DFT (PBEsol) predicts that randomly placed Cl atoms on N sites in TaN in P-6m2 (5.9 per 100 lattice sites, or 12% of the N sites) has a typical dNN(Cl–Cl) of 2.97 Å, a typical nearest-neighbor distance from Cl to N of 2.93 Å, a typical nearest-neighbor distance from Cl to Ta of 2.34 Å, a typical dNN(N–N) of 2.90 Å, a typical nearest-neighbor distance from N to Ta of 2.19 Å and a typical dNN(Ta–Ta) of 2.85 Å.